Within HSE, a (110)-cut slab of Al$_4$CoIr$_5$ (about 8 Å thick, with Rh for the outermost Co) (remark: doubtful: the cells may be in different spin or electronic states, so their differences needn't come from the stated change) is found to have a net magnetic moment of 0.18 μB/atom.
Within r²SCAN, Ni substituting for Nb in WC-type NbN in P-6m2 (1 in 18) is found to have a lattice constant a of 2.950 Å, a lattice constant c of 2.860 Å, a mean distance from the doped site to its 6 nearest neighbours of 2.321 Å and a change in volume per atom of -0.756 %.
Within GGA-PBEsol, NaLiWO4 in R3 (remark: doubtful: the cell isn't fully relaxed) is found to have a mean electron effective mass of 0.73 m_e.
Within r2SCAN+rVV10, a (010) slab of Zn$_2$Cd$_3$Te$_5$ in Cm, No. 8 (8.9 Å film) is found to have an electron affinity of 3.59 eV.
A (11$\bar{2}$0) slab of Zr$_3$N$_2$ in R3m, No. 160 (6.4 Å film) was studied in HSE, where its density of states within about 0.2 eV of the Fermi level equals 0.599 states/eV per atom.
A (10$\bar{1}$1) slab of Ni$_6$VGe$_6$ in P6/mmm, No. 191 (11.3 Å film) was studied in PET-OMat-S (machine-learned potential), where its surface energy equals 1.16 J/m2.
Within HISS, a (001) slab of Bi$_2$O$_2$Se in C2/c, No. 15 (5.7 Å film) is found to have a theoretical band gap of 3.18 eV.
Ge$_{\mathrm{N}}$ in Al$_2$NP in P$\bar{4}$m2, No. 115 (1 in 8) was studied in GGA-PBEsol, where its density of states within about 0.4 eV of the Fermi level equals 0.105 states/eV per atom.
Within PBEsol+DMFT, a (11$\bar{2}$0) slab of Al$_4$AgNi$_3$ in R3m, No. 160 (4.1 Å film) is found to have a largest instantaneous moment of a d shell of 1.036 μB.
Within HSE, the (100) surface of CsTlCu2Cl4 in I222 (7.4 Å film) is found to have a surface energy of 0.07 J/m2.
Within r2SCAN+rVV10, Au$_{\mathrm{Ge}}$ in Y$_5$Ge$_3$ in P6$_3$/mcm, No. 193 (1 in 12) is found to have a density of states within about 0.4 eV of the Fermi level of 0.593 states/eV per atom.
The (010) surface of Ca3Zn2Si4 in C2/m (8.2 Å film) was studied in SOGGA, where its density of states within about 0.2 eV of the Fermi level equals 0.400 states/eV per atom.
Ru$_{\mathrm{Si}}$ in chalcopyrite ZnSiP$_2$ in I$\bar{4}$2d, No. 122 (10% Ru) was studied in HSE, where its theoretical widest gap near the Fermi level equals 1.415 eV and its theoretical gap between filled and empty levels equals 1.415 eV. As measured, undoped ZnSiP2 (chalcopyrite, I-42d) has a band gap of 2.1 eV.
CuSc$_2$Y in Cmcm, No. 63 was studied in PET-OMAD-S (machine-learned potential), where its volume equals 22.1 Å³/atom.
Within r²SCAN, Ag$_3$Na$_2$RbP$_2$ in C2/m, No. 12 (remark: doubtful: the k-mesh, or the interpolation on it, may be too coarse) is found to have a lattice constant a of 9.886 Å and a lattice constant b of 5.738 Å.
A (100) slab of Sn$_3$RuY in I4mm, No. 107 (4.7 Å film) was studied in LDA (remark: doubtful: the cells may differ in a second way, such as a distortion that only some of them made, so their differences needn't come from the stated change), where its work function equals 4.34 eV.
Ir$_6$LaSr$_2$Si$_6$ in Fmmm, No. 69 was studied in PET-OMAD-S (machine-learned potential), where its volume equals 17.4 Å³/atom.
Within rev-vdW-DF2, an isolated sheet of WSSe in Pnnm, No. 58 (3 layers) is found to have a hole mass (harmonic mean over directions) of 0.923 m_e.
Within GGA-PBEsol, a (11$\bar{2}$0) slab of HfScN in P3m1, No. 156 (4.8 Å film) is found to have a surface energy of 2.11 J/m2.
Within OFR2, Mo$_4$V$_5$ in I4/mmm, No. 139 is found to have a density of states within about 0.4 eV of the Fermi level of 0.989 states/eV per atom.
Ga$_4$Zn$_3$PtSr$_2$ in P$\bar{4}$m2, No. 115 was studied in r²SCAN, where its density of states within about 0.4 eV of the Fermi level equals 0.412 states/eV per atom.
Within r²SCAN, Hf$_{\mathrm{Ca}}^{0}$ in Pt$_7$HfCa$_2$P$_3$ in I$\bar{4}$m2, No. 119 (26-atom cell, from the pure elements) is found to have a formation energy of 1.58 eV.
Within r2SCAN+rVV10, CuAg$_2$Mg in I$\bar{4}$m2, No. 119 is found to have a volume of 15.7 Å³/atom.
Within HSE, a (001) slab of Al$_2$NiLu in Cmcm, No. 63 (16.9 Å film) (remark: doubtful: the k-mesh, or the interpolation on it, may be too coarse) is found to have a work function of 3.98 eV.